With r2SCAN + dilute-defect thermodynamics, we obtain for an added La atom in Al2La (space group Fd-3m) (having taken the site of one Al, which it pushed off) (remark: not checked against measurements) an E_f,eff (low T, stoichiometric composition) of 4.53 eV.